Simulation summary

mBEEF predicts that silver dithionate (space group P2₁/m) has a mh* (harmonic average over directions) of 1.542 mₑ.